When an Ir atom dissolved interstitially in amorphous La<sub>2</sub>Si<sub>2</sub>O<sub>7</sub> (q = -1, E<sub>F</sub> = E<sub>g</sub>/2 above the VBM, average of the lowest-energy sites of all cells) is calculated with r²SCAN (remark: not checked against measurements; a learned potential made the glass), the insertion energy relative to bulk Ir is 3.85 eV and the E<sub>sol</sub> vs. isolated Ir atom is -3.26 eV.

We ran transition-state theory on r2SCAN+rVV10 with PBEsol's prefactor on a single Zn adatom at an A step (with a square microfacet) of Ru(0001) (remark: this method missed its lab check on barriers; the slab's magnetism may be an artefact) and found that its Γ<sub>edge</sub> per path for hops along the step foot at 25 °C is 26000 s⁻¹, its Γ<sub>edge</sub> per path for hops along the step foot at 100 °C is 1.2e+06 s⁻¹, its Γ<sub>edge</sub> per path for hops along the step foot at 250 °C is 9e+07 s⁻¹ and its Γ<sub>edge</sub> per path for hops along the step foot at 400 °C is 1e+09 s⁻¹.

When one additional Cl atom incorporated in an amorphous Ta<sub>50</sub>Si<sub>20</sub>N<sub>30</sub> matrix (mean over sampled cells, zero-point vibrations neglected) is calculated with r²SCAN (remark: not checked against measurements; a lower path may have been missed; the chain of hops may not join up in DFT; for H in metallic glasses such barriers are mostly above the measured ones; a learned potential made the glass), the E<sub>a</sub> for permeation from Cl<sub>2</sub>(g) per atom is 3.95 eV.

We ran r2SCAN with half a core hole on an O atom (neighbours Ga at 1.87 Å (which has 6 O), In at 2.08 Å (6 O), In at 2.12 Å (5 O); 3.84 Å from the defect) at an O vacancy (charge +2; the missing O was bonded to 2 In and 2 Zn; nearest metals In at 1.8 Å, Zn at 2.0 Å, Zn at 2.3 Å, In at 3.0 Å and Ga at 3.3 Å) in amorphous In-Ga-Zn oxide (In:Ga:Zn = 2:3:1) (1 eV broadening, energy scale calibrated to ZnO's measured peak) (remark: such values missed their lab check; a learned potential made the glass) and found that its E<sub>onset</sub> (O K-edge, σ = 0.25 Mb) is 531.58 eV, its O K-edge XAS centroid (528–548 eV) is 539.01 eV, its O K-edge XAS peak position (1st of 5 peaks) is 533.1 eV, its hν at the 2nd of 5 O K-edge absorption maxima is 534.7 eV, its O K-edge absorption peak energy (3rd of 5 peaks) is 537.3 eV and its energy of the 4th of 5 peaks in the oxygen K-edge X-ray absorption spectrum is 540.3 eV.

We ran HSE06 on r2SCAN+rVV10 geometries on m-phase ZrO<sub>2</sub> (P21/c) with a tin content of 6.25% of all cations (Zr<sub>30</sub>Sn<sub>2</sub>O<sub>64</sub> SQS supercell, one configuration, matched to the polar phase's (001) plane at -2% biaxial strain, own lowest-energy orientation) (remark: not checked against measurements) and found that its E<sub>HOMO</sub> − E<sub>HOMO</sub>(polar Pca2_1 film), anion-aligned is -0.11 eV and its conduction-band-minimum shift from the polar Pca21 film's value, anion-aligned is -0.29 eV.

We ran HSE06-D3(BJ)//r2SCAN+rVV10 with a ωB97M-V cluster correction on the etch step (*O)SiF3 + HCOOH(g) → *OH + SiF3(OCHO)(g) (HCOOH breaking the last Si-O back bond; once the site has reacted with 2 HF) on hydroxylated (101) face of α-cristobalite (SiO<sub>2</sub>) bearing 4.9 Q³ silanols per nm² (lateral cell size: 1.63 nm²) (remark: not checked against measurements) and found that its pre-reaction adsorption energy (negative = favorable) is -0.71 eV, its ΔE (separated reactants → separated products) is 0.59 eV, its E(adsorbed products) − E(separated reactants) is -0.11 eV and its energy required to desorb the volatile reaction product is 0.69 eV.

We ran r²SCAN on an O atom (bonded to 2 In and 1 Ga; to 2 In and 2 Ga without the defect; 2.66 Å from the defect) at an O vacancy (charge +2; the missing O was bonded to 2 In and 2 Ga; nearest metals Ga at 2.0 Å, Ga at 2.1 Å, In at 2.4 Å, In at 2.5 Å and Ga at 3.2 Å) in amorphous ternary oxide containing indium and gallium in a mole ratio of 1 to 1 (remark: such values missed their lab check; a learned potential made the glass) and found that its ¹⁷O C_Q is 5.43 MHz and its electric field gradient asymmetry parameter is 0.43.

We ran transition-state theory on r2SCAN+rVV10 on the etch step (*Ge)3Ge(OCH3) + HCl(g) → (*Ge)2GeCl(OCH3) + *GeH (HCl breaking the Ge-Ge back bond) on Ge(111) with one H on each top Ge atom (in-plane supercell area: 1.25 nm2) (remark: this method missed its lab check on barriers) and found that its log10 of the pseudo-first-order rate constant in s⁻¹ per free site, from the gas at 1 Torr and 25 °C is -21.2, its log10 of the pseudo-first-order rate constant in s⁻¹ per free site, from the gas at 1 Torr and 250 °C is -10.8, its log10 of the pseudo-first-order rate constant in s⁻¹ per free site, from the gas at 1 Torr and 600 °C is -5.1, its log10 k (k in s⁻¹) at 25 °C, starting from the adsorbed state is -18.5, its log10 k (k in s⁻¹) at 250 °C, starting from the adsorbed state is -5.1 and its log10 k (k in s⁻¹) at 600 °C, starting from the adsorbed state is 2.0.